## PdB [I4$_{1}$/amd], on the lattice of CoB
r2SCAN results
DOS near E$_{F}$ (about ±0.2 eV): 0.384 states/eV per atom
Hill shear modulus: 189.1 GPa
E$_{VRH}$: 526.9 GPa
elastic stiffness c11: 936.9 GPa
elastic stiffness c12: 722.1 GPa
elastic stiffness c13: 730.7 GPa

## ordered HgSi$_{0.25}$Ge$_{0.75}$ [Pmm2]
PET-MAD-S 1.6 (machine-learned potential) results
E$_{form}$: 0.23 eV atom⁻¹

## Cs2PtF5 [P4/mmm]
PBEsol results
mean atomic volume: 21.8 A^3/atom

## Mn$_{2}$B [I4/mcm], +3% uniaxial strain along [100]
BEEF-vdW results
computed band gap: 0.00 eV
experiment: unstrained Mn2B (phase not stated): band gap 0 eV (a metal, no gap)

## In2Ga5N7 [R3m]
GFN1-xTB (tight binding) results
lowest zone-centre optic mode frequency (negative when imaginary): 39.62 cm⁻¹

## NbHfPb$_{2}$O$_{6}$ [I4mm]
OFR2 results
DOS near E$_{F}$ (about ±0.2 eV): 0.438 states/eV per atom

## NOCl [Pnma]
rVV10 results
E$_{form}$: -0.17 eV atom⁻¹

## AlGaZnS$_{4}$ [I-4]
r2SCAN results
m$_{e}$*: 0.28 m₀

## Pb3MnBi2O9 [P-3m1]
HSEsol results
net magnetization: 0.22 μ_B/atom

## MoTaSi$_{2}$C$_{4}$ [P3m1], at 6 GPa
WC results
computed band gap: 0.00 eV

## Na₂ScSbTe₄ [P2/m]
r2SCAN results
mean atomic volume: 30.4 A^3/atom

## CsCl-type CdO
PBEsol results
DOS near E$_{F}$ (about ±0.2 eV): 0.318 states/eV per atom
Fermi velocity averaged over the Fermi surface: 1.541 10⁵ m/s

## HfSrF$_{6}$ [R-3]
r2SCAN results
remark: doubtful
hole effective mass m$_{h}$* harmonically averaged over directions: 6.341 m₀

## Ni2TiO4 [Fd-3m]
MACE-MPA-0 (machine-learned potential) results
lowest zone-centre optic mode frequency (negative when imaginary): 148.3 cm⁻¹

## NiPtFeMn [Imm2]
HSE06 results
remark: doubtful: it relaxed to a cell whose proportions differ from the given one's by over 8%
net magnetization: 0.00 μ_B/atom

## Ti$_{3}$ZrHf$_{4}$O$_{4}$ [Cm]
r2SCAN results
a-axis lattice constant: 10.10 Å
cell length b: 6.256 Å
c-axis length: 7.375 Å
mass density: 9.862 g cm⁻³
mean nearest-neighbour (NN) spacing: 2.219 Å
conventional unit cell angle β: 132.9 °

## Pb$_{2}$Sn$_{2}$SeTe$_{3}$ [P3m1]
rev-vdW-DF2 results
mean atomic volume: 39.7 A^3/atom

## AlNi$_{2}$Ba$_{2}$ [Immm]
BEEF-vdW results
E$_{form}$: -0.17 eV atom⁻¹

## Zn$_{3}$STe$_{2}$ [P1]
HSE06 results
E$_{form}$: -0.50 eV atom⁻¹

## AlInRh$_{2}$Fe$_{2}$Ti$_{2}$ [P-4m2]
BEEF-vdW results
E$_{form}$: -0.54 eV atom⁻¹

## Co$_{3}$MoSi$_{5}$ [P3m1]
PET-OMat-S (machine-learned potential) results
remark: without LO-TO splitting
top zone-centre optical mode: 374 cm⁻¹

## PtNiO$_{4}$ [P-3m1]
r2SCAN+rVV10 results
mean atomic volume: 10.6 A^3/atom

## Zr$_{2}$CaSrO$_{6}$ [P4/mmm]
DD-PBE0 results
computed band gap: 5.28 eV

## W$_{6}$Ti$_{7}$ [R-3m]
SevenNet-l3i5 (machine-learned potential) results
E$_{form}$: 0.00 eV atom⁻¹